First-principles data

AlAs (F-43m) with C on 6.25% of the Al sites (1.4×10²¹ cm⁻³), periodic array of neutral dopants, at the undoped r2SCAN lattice, no spin-orbit coupling; LAK on r²SCAN geometries (remark: not checked against measurements); fraction of the conduction band edge state on carbon: 8.0 %; conduction-band-edge spin splitting ΔE_c (minority − majority): 0.070 eV